DFT results

| Crystal | Space group | Case | Theory | Remark | Result |
|---|---|---|---|---|---|
| beta-Si3N4 | - | Ir interstitial, M_tot = 2 μ_B at q = +1, M_tot = 1 μ_B at q = 0 | DD-r²SCAN | such values missed their lab check | classical (Franck-Condon) emission energy for radiative electron capture at charge +1 1.99 eV; vertical absorption energy for exciting an electron from the defect at charge 0 to the conduction band 4.78 eV; vertical emission energy for radiative hole capture at charge state 0 2.17 eV; vertical hole photoionization energy of the defect in charge state +1 4.96 eV |
| monoclinic HfO2 | P21/c | Al substitutional on Hf, M_tot = 2 μ_B at q = +1, M_tot = 1 μ_B at q = 0 | DD-r²SCAN | the same atoms are lower as another defect; such values missed their lab check | classical (Franck-Condon) emission energy for radiative electron capture at charge +1 4.31 eV |
| zinc-blende GaAs | F-43m | P on Ga's site, net spin 0 μB at charge +2 and 1 μB at charge +1 | HISS | such values missed their lab check | classical (Franck-Condon) emission energy for radiative electron capture at charge +2 0.56 eV; vertical absorption energy for exciting an electron from the defect at charge +1 to the conduction band 1.00 eV; vertical emission energy for radiative hole capture at charge state +1 0.72 eV; vertical hole photoionization energy of the defect in charge state +2 1.15 eV |
| α-quartz SiO2 | P3221 | Pt substitutional on Si, M_tot = 2 μ_B at q = 0, M_tot = 1 μ_B at q = -1 | r2SCAN meta-GGA | such energies were too low in their lab check | classical (Franck-Condon) emission energy for radiative electron capture at charge 0 2.89 eV; vertical absorption energy for exciting an electron from the defect at charge -1 to the conduction band 4.80 eV; vertical emission energy for radiative hole capture at charge state -1 1.81 eV; vertical hole photoionization energy of the defect in charge state 0 3.72 eV |
| sapphire (Al2O3) | - | Rh interstitial, M_tot = 2 μ_B at q = +1, M_tot = 1 μ_B at q = 0 | r2SCAN meta-GGA | such energies were too low in their lab check | classical (Franck-Condon) emission energy for radiative electron capture at charge +1 0.35 eV; vertical absorption energy for exciting an electron from the defect at charge 0 to the conduction band 4.56 eV; vertical emission energy for radiative hole capture at charge state 0 2.59 eV; vertical hole photoionization energy of the defect in charge state +1 6.80 eV |
| C | Fd-3m | substitutional Ni dopant, M_tot = 1 μ_B at q = +1, M_tot = 2 μ_B at q = 0 | DD-r²SCAN | the spin is unsure; such values missed their lab check | classical (Franck-Condon) emission energy for radiative electron capture at charge +1 3.88 eV; vertical absorption energy for exciting an electron from the defect at charge 0 to the conduction band 4.31 eV; vertical emission energy for radiative hole capture at charge state 0 1.28 eV; vertical hole photoionization energy of the defect in charge state +1 1.70 eV |
| 4H-SiC | P63mc | vanadium (V, which isn't a vacancy) on Si's site, on the quasi-cubic site of Si, net spin 1 μB at charge 0 and 2 μB at charge -1 | r2SCAN meta-GGA | such energies were too low in their lab check | classical (Franck-Condon) emission energy for radiative electron capture at charge 0 0.52 eV; vertical absorption energy for exciting an electron from the defect at charge -1 to the conduction band 1.18 eV; vertical emission energy for radiative hole capture at charge state -1 1.42 eV; vertical hole photoionization energy of the defect in charge state 0 2.08 eV |
| diamond cubic Si | Fd-3m | H–Ge complex (H_i–Ge_Si), M_tot = 0 μ_B at q = +1, M_tot = 1 μ_B at q = 0 | DD-r²SCAN | one charge is never the lowest (negative U); such values missed their lab check | classical (Franck-Condon) emission energy for radiative electron capture at charge +1 0.21 eV; vertical absorption energy for exciting an electron from the defect at charge 0 to the conduction band 0.30 eV; vertical emission energy for radiative hole capture at charge state 0 0.85 eV; vertical hole photoionization energy of the defect in charge state +1 0.93 eV |
| monoclinic ZrO2 | - | vacant Zr site, total magnetization (μB): 1 for q = -1, 0 for q = -2, metastable minimum for q = -1 | HSE06 hybrid DFT | one charge is never the lowest (negative U); such energies were too low in their lab check | classical (Franck-Condon) emission energy for radiative electron capture at charge -1 1.62 eV; vertical absorption energy for exciting an electron from the defect at charge -2 to the conduction band 4.75 eV |
| Si2N2O | Cmc21 | Zn on Si's site, net spin 3 μB at charge +1 and 2 μB at charge 0, in a metastable form at charge 0 | HISS | the spin is unsure; such values missed their lab check | classical (Franck-Condon) emission energy for radiative electron capture at charge +1 5.33 eV; vertical absorption energy for exciting an electron from the defect at charge 0 to the conduction band 7.42 eV; vertical hole photoionization energy of the defect in charge state +1 2.10 eV |
| beta-Ga2O3 | C2/m | interstitial C, net spin 1 μB at charge +1 and 0 μB at charge 0, in a metastable form at charge +1 | HSE06 hybrid DFT | one charge is never the lowest (negative U); the host also self-traps holes; such energies were too low in their lab check | vertical emission energy for radiative hole capture at charge state 0 1.62 eV; vertical hole photoionization energy of the defect in charge state +1 4.16 eV |
| wurtzite ZnO | P63mc | vacancy of O next to a vacancy of O, net spin 1 μB at charge +1 and 0 μB at charge 0 | DD-r²SCAN | one charge is never the lowest (negative U); the pair isn't bound at some charges; such values missed their lab check | classical (Franck-Condon) emission energy for radiative electron capture at charge +1 0.16 eV; vertical absorption energy for exciting an electron from the defect at charge 0 to the conduction band 2.23 eV; vertical emission energy for radiative hole capture at charge state 0 1.12 eV; vertical hole photoionization energy of the defect in charge state +1 3.19 eV |
| ordered Hf0.5Zr0.5O2 | Pc | H interstitial, M_tot = 0 μ_B at q = +1, M_tot = 1 μ_B at q = 0 | HSE06 hybrid DFT | one charge is never the lowest (negative U); the host also self-traps holes; such energies were too low in their lab check | vertical emission energy for radiative hole capture at charge state 0 4.06 eV |
| zinc-blende Si0.5Ge0.5 | - | vacancy–B complex (Va_Si–B_Ge), atomically ordered alloy, net magnetization 0 μB/cell (q = +1), 1 μB/cell (q = 0) | DD-r²SCAN | such values missed their lab check | classical (Franck-Condon) emission energy for radiative electron capture at charge +1 0.91 eV; vertical hole photoionization energy of the defect in charge state +1 0.19 eV |
| α-GaN | - | vacancy–Sc complex (Va_Ga–Sc_Ga), M_tot = 1 μ_B at q = -2, M_tot = 0 μ_B at q = -3 | HISS | such values missed their lab check | classical (Franck-Condon) emission energy for radiative electron capture at charge -2 0.71 eV; vertical absorption energy for exciting an electron from the defect at charge -3 to the conduction band 2.16 eV; vertical emission energy for radiative hole capture at charge state -3 1.90 eV; vertical hole photoionization energy of the defect in charge state -2 3.34 eV |
| 2H-AlN | - | C interstitial, total magnetization (μB): 2 for q = 0, 1 for q = -1, metastable minimum for q = 0 | HSE06 hybrid DFT | the spin is unsure; such energies were too low in their lab check | classical (Franck-Condon) emission energy for radiative electron capture at charge 0 0.83 eV; vertical absorption energy for exciting an electron from the defect at charge -1 to the conduction band 3.06 eV; vertical emission energy for radiative hole capture at charge state -1 2.53 eV; vertical hole photoionization energy of the defect in charge state 0 4.76 eV |
| CuAu-I ordered InGaAs2 | P-4m2 | Ir on Ga's site, net spin 0 μB at charge +2 and 1 μB at charge +1 | r2SCAN meta-GGA | one charge would lose its carrier to a band; such energies were too low in their lab check | classical (Franck-Condon) emission energy for radiative electron capture at charge +2 0.21 eV; vertical hole photoionization energy of the defect in charge state +2 0.09 eV |
| c-In2O3 | - | Be substitutional on In, In site with O coordination number 6 and average bond distance 2.19 Å, supercell moment 2 μB for charge +1, 1 μB for charge 0 | HISS | the same atoms are lower as another defect; such values missed their lab check | classical (Franck-Condon) emission energy for radiative electron capture at charge +1 0.87 eV; vertical absorption energy for exciting an electron from the defect at charge 0 to the conduction band 3.39 eV |
| InGaZnO4 | P2/m | Pt substitutional on Ga, ordered cations, spin moment of 1 μB in the +2 charge state and 0 μB in the +1 charge state | HSE06 hybrid DFT | such energies were too low in their lab check | classical (Franck-Condon) emission energy for radiative electron capture at charge +2 1.61 eV; vertical hole photoionization energy of the defect in charge state +2 1.41 eV |